## clean (100) surface of silicon with p(2×2) ordering of buckled dimers, B atom (bonded to 3 C, and to Si of the surface) of intact adsorbed BMe3, θ = 0.85 nm⁻²
r²SCAN on r²SCAN+rVV10 geometries results
remark: at best metastable, as a reacted form is lower
B Bader charge (ground state): 1.68 e
Bader charge of B with the core hole (hole charge included): -0.26 e
increase in the adsorbate's Bader electron population with the core hole (an overestimate of the charge transfer): 0.90

## amorphous In-Ga-Zn oxide (In:Ga:Zn = 3:1:1), In atom (bonded to 5 O at 2.06 to 2.19 Å), defect-free, quenched sample 1
r²SCAN results
remark: such values missed their lab check, which had only other elements; a learned potential made the glass; the sign means little, as η is near 1
¹¹⁵In quadrupole coupling C_Q (eQV_zz/h): -103 MHz
η (EFG): 0.98

## aqueous cleavage of the Sn-O bond of Sn(OH)3-OGa(OH)2(H2O) (a cluster model of an oxide of In, Ga, Zn or Sn, such as IGZO or ITO) by HF2⁻, 3 additional explicit water molecules, 1 M etchant, pathway in which the metal first binds the incoming group
ωB97M-V/SMD//B3LYP-D4 results
remark: this method missed its lab check; the metal has fewer neighbors than in many solids, so may react far more easily than its film; the metal may hold too few waters; ωB97M-V's barriers on metals are below measured ones; forms with a further bridge, which can be much lower, were left out
gas-phase electronic energy term in the Gibbs free energy barrier ΔG‡ at 25 °C: 42.6 kJ/mol
continuum solvation correction ΔΔG_solv to the free-energy barrier at 25 °C: -2.0 kJ/mol
ZPE contribution to ΔG‡ at 25 °C: 2.2 kJ/mol
ΔH‡_thermal (25 °C, excl. ZPE): -1.6 kJ/mol
contribution of the entropy of activation to ΔG‡ at 25 °C (−TΔS‡): 2.5 kJ/mol

## non-crystalline In–Ga–Zn oxide with [In]:[Ga]:[Zn] = 1:3:6, O atom (bonded to 1 Ga and 3 Zn; 3.92 Å from the defect) at interstitial H (charge -1; as H on metal; nearest metals Zn at 1.7 Å, Zn at 1.7 Å, Zn at 2.9 Å, Ga at 3.0 Å and Zn at 3.3 Å)
LAK on r²SCAN geometries results
remark: such values missed their lab check; a learned potential made the glass; usually not the lowest form at this charge; includes a lasting rearrangement of the glass
¹⁷O quadrupolar coupling constant C_Q: 2.87 MHz

## amorphous InGaZnO4 with 6.9 OH per nm², reaction O-SnMe(NMe2)2* + H2O → O-SnMe(NMe2)(OH)* + HNMe2 (co-reactant's ligand exchange; following O-H* + SnMe(NMe2)3 → O-SnMe(NMe2)2* + HNMe2; the grafted Sn is bonded to two O of the surface), 1.16 nm² cell
transition-state theory on HSE06-D3(BJ)//r²SCAN+rVV10 results
remark: r2SCAN+rVV10 missed its lab check on barriers; a higher saddle may lie on the way; one patch of a glass that a learned potential made
decadic logarithm of the rate per available site in 1/s, from the gas phase over the barrier, at 1 Torr and 200 °C: 3.7
decadic logarithm of the rate per available site in 1/s, from the gas phase over the barrier, at 1 Torr and 300 °C: 3.3
decadic logarithm of the rate per available site in 1/s, from the gas phase over the barrier, at 1 Torr and 400 °C: 3.1
log10 of the rate constant in s⁻¹ from the adsorbed state at 100 °C: 3.5
log10 of the rate constant in s⁻¹ from the adsorbed state at 200 °C: 5.3
log10 of the rate constant in s⁻¹ from the adsorbed state at 300 °C: 6.4

## GaMe3 adsorbed on Si0.5Ge0.5(100)-(2×1), with one Cl on each dimer atom, coverage 0.82 per nm², reacted: split into GaC2H6Cl (with Cl from the surface, on Cl) and CH3 (on Ge), 1 Ga-C bond opened
ωB97M-V//r²SCAN+rVV10 results
remark: not checked against measurements; one random arrangement of the alloy; other products may be lower
adsorption energy of the reacted state relative to the gas-phase molecule (negative if exothermic): -1.48 eV

## W substituted at the Ru position in non-crystalline Ru50Zr50, average over sites
RPBE on r²SCAN geometries results
remark: not checked against measurements; a learned potential made the glass; sites were chosen for an easy hop of the host's atom
barrier to jump into a neighbouring Ru vacancy: 1.22 eV

## dried amorphous SiO2 substrate with exposed, strained silicon sites and 1.4 × 10¹⁴ free OH groups per cm², C atom (bonded to 3 H and S) of intact adsorbed MeSO3H, θ = 0.69 nm⁻²
r²SCAN ΔSCF on r²SCAN+rVV10 geometries results
remark: not checked against measurements; one small patch, and a learned potential made the glass; the surface is metastable, as it has a lower form; at best metastable, as a reacted form is lower
shift in carbon 1s binding energy from that of carbon bonded to 3 H and S in methanesulphonic acid vapour: 0.09 eV
initial-state part of the C 1s shift (relative to C bonded to 3 H and S in gaseous MeSO3H): 0.98 eV
final-state (screening) part of the C 1s shift (relative to C bonded to 3 H and S in gaseous MeSO3H): -0.89 eV

## free-standing (100) slab of polar orthorhombic (Pca21) Hf0.5Zr0.5O2 with 12 cation layers, P ∥ c, alternating Hf/Zr planes, unpassivated
r²SCAN+rVV10 results
remark: not checked against measurements
surface energy γ (mean of both faces): 1.9 J/m^2
ΔE_tot w.r.t. the bulk P21/c phase: 288.5 meV per cation
E_rel of the parent crystal (reference: bulk monoclinic P21/c): 38.7 meV per cation
electron potential energy in vacuum outside the positive polar surface minus that outside the negative one: -0.46 eV

## gaseous ZrBr4, name: zirconium tetrabromide
binary-encounter-Bethe (BEB) theory on Hartree-Fock orbitals with an ωB97M-V threshold results
remark: not checked against measurements; Hartree-Fock's electronic state may differ from DFT's
total electron-impact ionization cross section at 12 eV: 0.489 Å²
total electron-impact ionization cross section at 15 eV: 3.37 Å²
total electron-impact ionization cross section at 20 eV: 8.57 Å²
total electron-impact ionization cross section at 30 eV: 14.4 Å²
total electron-impact ionization cross section at 50 eV: 18.4 Å²
total electron-impact ionization cross section at 70 eV: 18.8 Å²

## Ni(CH3CH(CH2)CH3)(tmeda)Cl adsorbed on Al/Ni-terminated NiAl(110), tmeda: tetramethylethylenediamine
rev-vdW-DF2 results
Bader net charge Q_ads: -0.09 e
ΔΦ (after minus before adsorption) at one adsorbate per 1.64 nm²: -1.51 eV
highest harmonic vibrational frequency of the adsorbate: 3063 1/cm

## diamond-cubic Ge (Fd-3m, No. 227), nearest-neighbor V_{Ge}–F_{i} pair, at the measured lattice, charge -2, spin 1/2, about C1 symmetry, nucleus: Ge with 4 Ge at 2.45 to 2.49 Å, 7.57 Å from the atom with the most spin
DD-PBE0 on HSE06 geometries results
remark: probably depends on the cell's size; sensitive to the k-mesh
N↑ − N↓ in the atom's Voronoi cell: 0.031 electrons

## polar orthorhombic (Pca21) HfO2 with Ce on 6.25% of the cation sites, clamped to the polar phase's (111) plane at +1% biaxial strain, in its own lowest orientation, one quasi-random Hf30Ce2O64 cell
PBEsol results
remark: not checked against measurements
energy difference from the polar Pca2_1 film, E − E_film(Pca2_1): 0.0 meV per formula unit

## clean TiN(100) surface, MoF6 adsorbed, 1.16 nm² periodic slab model
optB88-vdW//r²SCAN+rVV10 results
remark: not checked against measurements; a structure isn't fully relaxed
molecular adsorption energy (negative if bound): -4.34 eV

## electron-attachment-induced cleavage of vapor-phase GaF2Cl into neutral GaFCl and the atomic fluorine anion
PBE0-D3(BJ)//ωB97X-D3(BJ) results
remark: not checked against measurements
thermochemical threshold at 0 K: 1.76 eV

## clean (0001) facet of Ru, reaction HfCp(NMe2)3 → Hf(C5H5)(NMe2)2* + NMe2* (HfCp(NMe2)3 = (cyclopentadienyl)tris(dimethylamido)hafnium) at a full inhibitor layer of 1-hexyne (bound by BuCCH → C6H9* + ½ H2; 6.3 per nm²), less one molecule per cell,, at a gas pressure of 10 Pa, in a 1.57 nm² simulation cell
transition-state theory on optB88-vdW//r²SCAN+rVV10 results
remark: not checked against measurements; a structure isn't fully relaxed; a surface atom is drawn up, over an unknown barrier; from a constrained structure, not a true saddle; with estimated vibrations
log k (base 10, k in s⁻¹) for the surface reaction from the adsorbed state at 250 °C: -55.9

## the reaction cyclo[C(CH2CH3)CH2CH2CH2CHCH]* → cyclo[C(CH2CH3)CH2CH2CHCHCH]* + H* on Mo(110)
rev-vdW-DF2 results
remark: this method missed its lab check
activation barrier relative to the adsorbed reactant: 0.23 eV

## the gas-phase dissociation Ag(C2H4)⁺ → Ag + C2H4⁺
ωB97M-V//ωB97X-D3(BJ) results
remark: not checked against measurements
D(0 K): 4.46 eV

## non-crystalline In–Ga–Zn oxide with [In]:[Ga]:[Zn] = 4:2:3, O atom (bonded to 3 In and 1 Zn; 3.03 Å from the defect) at an O vacancy holding one H (charge +1; as H on metal; the missing O was bonded to 1 In, 1 Ga and 2 Zn; nearest metals Zn at 1.9 Å, Zn at 2.0 Å, Ga at 2.9 Å, Ga at 3.0 Å and In at 3.7 Å)
LAK on r²SCAN geometries results
remark: such values missed their lab check; a learned potential made the glass; includes a lasting rearrangement of the glass
¹⁷O quadrupolar coupling constant C_Q: 2.51 MHz

## gas-phase reaction SiMe3(NC4H8) + NH3 → SiMe3(NH2) + pyrrolidine, NC4H8: pyrrolidino
ωB97M(2)//PBE0-D3(BJ) results
remark: not checked against measurements
reaction enthalpy change, ΔH_rxn (298 K): 8.7 kJ/mol

## reaction TiCpCl3* → TiCpCl2* + Cl* on Si-terminated C49-TiSi2(021) (axes a < c < b)
optB88-vdW//rev-vdW-DF2 results
remark: the same calculation in rev-vdW-DF2 missed its lab check; DFT didn't follow the whole path
activation barrier relative to the adsorbed reactant: 0.16 eV
transition-state energy referenced to the vapour-phase reactant: -0.38 eV

## monoclinic Ga2O3, P_{O}, P off-center from the threefold O site adjoining two tetrahedrally coordinated Ga, charge state +1, at 1×10²⁰ defects cm⁻³, excluding scattering by free carriers
r²SCAN + T-matrix and Boltzmann transport results
remark: this method missed its lab check on dopants that give free carriers; the defect's scattering is probably a little low; the longest shear waves are probably too slow
average defect scattering rate of 1 THz phonons from the force-constant difference alone: 0.30 ns⁻¹

## amorphous Ga-Zn-O with Ga:Zn = 2:1, metal with a share of the trapped electrons at an O vacancy holding one H (charge -1; with two electrons trapped on metals)
LAK ΔSCF on r²SCAN geometries results
remark: not checked against measurements; a learned potential made the glass; without the cell's charged background, about 0.2 eV higher per unit of positive charge; some sites include a lasting rearrangement of the glass; most sites are probably less stable than at charge +1
average Ga 2p binding energy shift for 11 sites occupied by Ga, with respect to the Ga average in the defect-free film: -0.48 eV
Ga 2p BE shift vs. the defect-free film's Ga mean (lowest of 11 Ga sites): -0.82 eV
Ga 2p chemical shift with respect to the average Ga 2p binding energy in the defect-free film, highest of 11 sites where that atom is gallium: -0.18 eV

## gas-phase EI fragmentation pathway CH4 + e⁻ → CH3 + H⁺ + 2e⁻
ωB97M-V//ωB97X-D3(BJ) results
thermochemical threshold at 0 K: 17.91 eV